Cu2CdGeTeS3 (Cm), F on Te's site, in the growth that favours it most by r2SCAN with HSE06 band edges -> formation energy with Fermi level at valence band top (charge +1) 0.44 eV, formation energy with Fermi level at valence band top (charge -1) 2.06 eV